* trigonal CaSn₂Te₃ (11-20) [P-3m1, No. 164], film thickness 11.1 Å: DFT-HSE06 ionization potential 4.4 eV
* trigonal In₄N₃As (11-20) [P3m1, No. 156], film thickness 3.7 Å: r2SCAN+D3(BJ)-ATM ionization potential 5.5 eV
* trigonal Hf₂ZrSiC₄ (11-20) [P3m1, No. 156], film thickness 3.5 Å: DFT-r2SCAN ionization potential 3.7 eV
* cubic IrAsTe (001) [P2₁3, No. 198], film thickness 12.3 Å: DFT-r2SCAN ionization potential 5.0 eV
* rhombohedral FrICl₂ (11-20) [R-3m, No. 166], film thickness 9.5 Å: SG4 ionization potential 5.7 eV
* monoclinic InGa₂PSb₂ (010) [Cm, No. 8], film thickness 8.5 Å: SCAN+rVV10 ionization potential 4.9 eV
* hexagonal InBi (indium bismuthide) [P6₃mc, No. 186], (11-20) face, film thickness 9.5 Å: DFT-HSE06 ionization potential 4.6 eV
* orthorhombic ordered Hg₀.₅Zn₀.₅Te (100) [Pna2₁, No. 33], film thickness 7.7 Å: HSEsol ionization potential 5.6 eV
* monoclinic GeSSe [P2₁/c, No. 14], sheet, layer count 2: r2SCAN+rVV10 ionization potential 6.3 eV
* Ba2CaUO6 [P21/c], (010) surface, 12.2 Å film: r2SCAN+D3(BJ) ionization potential 4.9 eV
* tetragonal NaAlSe₂ (100) [I4/mcm, No. 140], film thickness 11.3 Å: DFT-r2SCAN ionization potential 6.4 eV
* hexagonal MgCuAs (11-20) [P6₃mc, No. 186], film thickness 8.2 Å: mTASK ionization potential 3.4 eV
* orthorhombic K₂AgVSe₄ (100) [Fddd, No. 70], film thickness 4.4 Å: HISS ionization potential 5.4 eV
* InGa2As2Sb [Imm2], (100) surface, 4.2 Å film: HLE17 ionization potential 6.2 eV
* scheelite-type neodymium arsenate (001), film thickness 5.7 Å: SCAN+rVV10 ionization potential 7.1 eV
* orthorhombic GaAlAsSb (100) [Pmm2, No. 25], film thickness 10.5 Å: DFT-PBEsol ionization potential 4.7 eV